Simulation summary

Compound, Space group, Theory, Remark, Result
Ag (100)/Ba₂MgWO₆ (100) contact, -, r2SCAN+rVV10 with HSE06 band edges, this method failed a lab check: a barrier's change between two metals on one substrate, n-type barrier height 0.525 eV; p-type barrier height 3.76 eV
P-6m2 WC(10-10) on P4mm PbTiO3(100), -, r2SCAN+rVV10 with HSE06 band edges, this method failed a lab check: a barrier's change between two metals on one substrate, n-type barrier height 1.66 eV; p-type barrier height 1.20 eV
Cs₂PtCl₆ (110) deposited on AgInSe₂ (110), -, r2SCAN+rVV10 with HSE06 band edges, -, band offset VBM(Cs₂PtCl₆) − VBM(AgInSe₂) -1.84 eV; band offset CBM(Cs₂PtCl₆) − CBM(AgInSe₂) 0.432 eV
Sc₂S₃ (001)/hexagonal MoTe₂ (0001) interface, -, r2SCAN+rVV10, -, work of separation W_sep 0.362 J/m2; closest atomic contact across the interface 3.30 angstrom; interface dipole barrier 0.386 eV
Cu₂CdIn₂Se₅, "Cm, No. 8", r²SCAN, -, density 5.65 g cm⁻³; energy above the convex hull of competing phases 12 meV/atom; cohesive energy 3.22 eV/atom; total density of states (TDOS) at EF 0.00 per eV per atom
"Ag (110)/Cu₃NbSe₄ (110) interface, fit 2", -, r2SCAN+rVV10, this method failed a lab check: work of separation, work of separation W_sep 0.987 J/m2
"Ag (100)/SrZnO₂ (101) contact, fit 2", -, r2SCAN+rVV10 with HSE06 band edges, this method failed a lab check: a barrier's change between two metals on one substrate, n-type barrier height 1.78 eV; p-type barrier height 2.08 eV
TlInSe₂ (110) deposited on MgB₇ (001), -, r2SCAN+rVV10 with HSE06 band edges, -, band offset VBM(TlInSe₂) − VBM(MgB₇) 0.295 eV; band offset CBM(TlInSe₂) − CBM(MgB₇) -0.910 eV
junction between Ge₀.₈₇₅Si₀.₁₂₅ and Ge₀.₈₄₃₇₅Si₀.₁₅₆₂₅ (substrate: Ge(110)), -, HSE06 + spin-orbit coupling, -, band offset CBM(Si₀.₁₅₆₂₅Ge₀.₈₄₃₇₅) − CBM(Si₀.₁₂₅Ge₀.₈₇₅) -0.00339 eV; band offset VBM(Si₀.₁₂₅Ge₀.₈₇₅) − VBM(Si₀.₁₅₆₂₅Ge₀.₈₄₃₇₅) 0.0212 eV; calculated band gap of Ge0.875Si0.125 0.767 eV; calculated band gap of Ge0.84375Si0.15625 0.785 eV
"F-43m GaSb(110) on Pn-3m Cu2O(110), fit 2", -, r2SCAN+rVV10, -, closest atomic contact across the interface 1.95 angstrom
Ge₂Sb₂Te₅ (0001) deposited on NaAlF₄ (010), -, r2SCAN+rVV10 with HSE06 band edges, -, band offset VBM(Ge₂Sb₂Te₅) − VBM(NaAlF₄) 5.30 eV; band offset CBM(Ge₂Sb₂Te₅) − CBM(NaAlF₄) -3.66 eV
"BeS (110)/Sr₃SiO (010) interface, fit 3", -, r2SCAN+rVV10, -, work of separation W_sep 1.15 J/m2; closest atomic contact across the interface 1.50 angstrom; interface dipole barrier 1.63 eV
YScO₃ (100) deposited on AlP (110), -, r2SCAN+rVV10 with HSE06 band edges, -, band offset VBM(YScO₃) − VBM(AlP) -2.14 eV; band offset CBM(YScO₃) − CBM(AlP) 1.90 eV
"Ta₂B (101)/Au (111) interface, fit 2", -, r2SCAN+rVV10, -, work of separation W_sep 3.52 J/m2; closest atomic contact across the interface 2.25 angstrom; contact potential difference Φ(Ta₂B) − Φ(Au) -1.61 eV
Bi₂Ru₂O₇ (110)/rhombohedral GeTe (11-20) interface, -, r2SCAN+rVV10, this method failed a lab check: work of separation, work of separation W_sep 0.885 J/m2
Ga₂AsP (001) [zincblende (100)] deposited on SrWO₄ (001), -, r2SCAN+rVV10 with HSE06 band edges, -, band offset VBM(Ga₂AsP) − VBM(SrWO₄) 4.49 eV; band offset CBM(Ga₂AsP) − CBM(SrWO₄) 0.303 eV
Ba3Ta4O12, Im-3m, r²SCAN, the crystal is unstable, negative of the reaction energy with solid Cu 0.44 eV per Cu atom
Al (111)/RbYS₂ (10-14) interface, -, r2SCAN+rVV10, this method failed a lab check: work of separation, work of separation W_sep 0.566 J/m2
PbSe (110) deposited on InNbO₄ (110), -, r2SCAN+rVV10 with HSE06 band edges, -, band offset VBM(PbSe) − VBM(InNbO₄) 3.29 eV; band offset CBM(PbSe) − CBM(InNbO₄) -1.27 eV
PdS₂ (001)/MgGeP₂ (100) interface, -, r2SCAN+rVV10, -, work of separation W_sep 0.537 J/m2; closest atomic contact across the interface 2.11 angstrom; interface dipole barrier 0.209 eV
MoSTe/WSSe van der Waals heterostructure, -, r2SCAN+rVV10 with HSE06 band edges, this method failed a lab check: barrier for holes, band offset VBM(WSSe) − VBM(MoSTe) -0.444 eV
I4/mcm TiSb2(101) on I4/mcm Fe2B(101), -, r2SCAN+rVV10, -, work of separation W_sep 2.34 J/m2; closest atomic contact across the interface 2.29 angstrom; contact potential difference Φ(TiSb₂) − Φ(Fe₂B) 0.252 eV
"Im-3m Mo(110) on P-3m1 CaMg2Sb2(0001), fit 2", -, r2SCAN+rVV10, -, closest atomic contact across the interface 2.69 angstrom; interface dipole barrier 1.98 eV
Fm-3m NbN(100) on P63/mmc Sc2O2S(0001), -, r2SCAN+rVV10, -, closest atomic contact across the interface 2.09 angstrom; interface dipole barrier -0.455 eV
MoP (10-11)/As₂Se₃ (010) interface, -, r2SCAN+rVV10, -, closest atomic contact across the interface 2.45 angstrom; interface dipole barrier -0.700 eV
Fm-3m Al(111) on P63/mmc C(0001), -, r2SCAN+rVV10, -, work of separation W_sep 0.363 J/m2; closest atomic contact across the interface 3.69 angstrom; contact potential difference Φ(Al) − Φ(C) -0.170 eV
ZrSi2, Cmcm, r²SCAN, -, magnetic moment 0.00 μB/atom
"rhombohedral InSe (0001)/Si (111) interface, fit 2", -, r2SCAN+rVV10, -, closest atomic contact across the interface 2.28 angstrom
Ti3W on amorphous HfO2, -, r²SCAN, a learned potential made the glass, separated-electrode WF 3.61 eV; unrelaxed Wad 3.88 J/m2
Xe (111) deposited on HfO₂ (010) [Pbca], -, r2SCAN+rVV10 with HSE06 band edges, -, band offset VBM(Xe) − VBM(HfO₂) 0.107 eV; band offset CBM(Xe) − CBM(HfO₂) 1.07 eV
Cu (110)/Bi₁₂GeO₂₀ (110) interface, -, r2SCAN+rVV10, this method failed a lab check: work of separation, work of separation W_sep 1.08 J/m2
NdGaO₃ (001) deposited on SrTiO₃ (110), -, r2SCAN+rVV10 with HSE06 band edges, 4f levels left out, band offset VBM(NdGaO₃) − VBM(SrTiO₃) -0.249 eV; band offset CBM(NdGaO₃) − CBM(SrTiO₃) 2.09 eV